[GGA-PBE] TiSrO₃ in No. 38, +3% [001] uniaxial strain, lateral dimensions fixed: lowest zone-center optical phonon frequency (negative if imaginary) = 93.74 cm^-1, mean electronic dielectric constant ε_∞ = 5.550, orientationally averaged refractive index in the long-wavelength limit = 2.356 [experiment: unstrained TiSrO3 (Pm-3m): electronic permittivity = 6.2 (square of refractive index), refractive index = 2.41 (visible light)]
[GGA-PBEsol] TaGe in No. 194: lowest zone-center optical phonon frequency (negative if imaginary) = 35.68 cm^-1
[GGA-PBE] LaZnSbS in P4/nmm: lowest zone-center optical phonon frequency (negative if imaginary) = 43.97 cm^-1
[PET-OMat-S (machine-learned potential)] ordered Ge₀.₈Sn₀.₂ in No. 119: lowest zone-center optical phonon frequency (negative if imaginary) = 45.61 cm^-1
[MACE-MPA-0 (machine-learned potential)] SnSrS₂ in No. 25: lowest zone-center optical phonon frequency (negative if imaginary) = -96.83 cm^-1
[GGA-PBEsol] α-MoB2 in P6/mmm, -2% biaxial strain in the (0001) plane: lowest zone-center optical phonon frequency (negative if imaginary) = 322.8 cm^-1
[MACE-MPA-0 (machine-learned potential)] ZrTaN₂ in No. 174: lowest zone-center optical phonon frequency (negative if imaginary) = 89.48 cm^-1
[PET-OMAD-S (machine-learned potential)] Cd₄YSbO₄ in No. 123, at 5 GPa: lowest zone-center optical phonon frequency (negative if imaginary) = 39.66 cm^-1